First-principles data

CuGePSe (R3m, No. 160) by DFT (r2SCAN) (remark: without LO-TO splitting) → ω<sub>max</sub>(Γ) 383 1/cm
Sc<sub>3</sub>Co<sub>2</sub>Ga (P4/mmm, No. 123), -2.4% uniaxial strain along [001] by DFT (LDA) → DOS within ~0.2 eV of E<sub>F</sub> 0.622 states/eV per atom, electron spin polarization in an energy window around E<sub>F</sub> 8.87 %, largest atomic spin magnetic moment 0.362 μB